Simulation summary

Ti3C2Ga in P6_3/mmc, #194
functional: PBEsol
elastic constant C33: 313.4 GPa
elastic constant C44: 128.1 GPa
Poisson's ratio (Hill average): 0.191
longitudinal speed of sound in a polycrystal: 8.113 km/s
transverse speed of sound in a polycrystal: 5.016 km/s
elastic Debye temperature: 715.0 K

Cd2MgZn3S6 in P1, #1
functional: r2SCAN
mean electronic relative permittivity: 5.142
long-wavelength refractive index (mean over directions): 2.268

BSi2As in I-42d, #122, -0.75% (001) biaxial strain
functional: PBEsol
energy relative to the unstrained cell: 1.264 meV/atom
mean in-plane stress, positive in tension: -1.641 GPa

InGaAl2Sb4 in Cm, #8
functional: MACE-MPA-0 (machine-learned potential)
shear modulus (Hill average): 22.85 GPa
Young's modulus (Hill average): 59.15 GPa
Poisson's ratio (Hill average): 0.294
Vickers hardness (empirical estimate): 3.450 GPa
longitudinal speed of sound in a polycrystal: 4.038 km/s
transverse speed of sound in a polycrystal: 2.179 km/s

SnGeSe4 in C2, #5, -3% axial strain in the [100] direction
functional: r²SCANh
calculated band gap: 2.41 eV

Hf5Hg in P4/mmm, #123
functional: TPSS
formation energy: -0.05 eV/atom

Cs2AgInCl6 double perovskite in Fm-3m
functional: PBEsol
remark: doubtful
mean electronic relative permittivity: 3.985
long-wavelength refractive index (mean over directions): 1.996

HfTe in P-6m2, #187
functional: PET-OMAD-S (machine-learned potential)
shear modulus (Hill average): 71.27 GPa
Young's modulus (Hill average): 176.9 GPa
elastic constant C11: 165.8 GPa
elastic constant C12: 60.51 GPa
elastic constant C13: 92.96 GPa
elastic constant C33: 229.1 GPa

W2Ta2C3 in C2/m, #12
functional: HSE06
lowest optical phonon at the zone centre (negative if imaginary): 115.3 cm⁻¹

Au3Al2RhS6 in C2/m, #12
functional: r2SCAN
calculated band gap: 1.87 eV

iron monoaluminide in Cmcm, #63
functional: WC
magnetic moment: 0.83 μB/atom

TaMoSi4C6 in P3m1
functional: HSE12s
volume: 11.3 Å³/atom